LiCr2O4 (#74) / r2SCAN / net magnetic moment μ 0.71 μB per atom
Cs2Hg3Te4 (#60), spin polarisation off / r²SCAN+rVV10 / formation energy -0.64 eV/atom
RbMnFeF6 (#47) / r²SCAN+rVV10 / site magnetic moment (max.) 4.07 μB / volume magnetization μ0M 0.00 T / energetic preference for ferromagnetism over the lowest-lying alternative ordering -122 meV per magnetic atom
CrBeB (#62), spin polarisation off / r2SCAN / formation energy -0.30 eV/atom
Pt2Al (#12) / PBE / volume per atom 15.1 Å^3/atom
Cs2KBP2 (#166) / G0W0 with the Bethe-Salpeter equation (from r²SCAN) / lowest direct exciton energy (G0W0+BSE) 2.72 eV / computed Eb of the optical-gap exciton 0.52 eV
MgAuScS3 (#160) / r²SCAN+rVV10 / bulk modulus K 65 GPa
NaEuPO4 (#12) / r2SCAN / formation energy -2.79 eV/atom